First-principles data

With DFT (PBEsol), we obtain for the (010) face of Nb4As3P in Cm, No. 8 (film thickness 6.8 Å) a work function of 4.10 eV.
With PW91, we obtain for the (11-20) face of AuAgSSe in R3m, No. 160 (film thickness 8.0 Å) a work function of 5.74 eV.